revTPSS gives CaCu5-type YCu5 [P6/mmm] (-1.5% biaxial strain in the (0001) plane) (remark: doubtful: the average over energy may be far from the value at the Fermi level itself, and can even change the other way) a density of states within about 0.2 eV of the Fermi level of 0.534 states/eV per atom.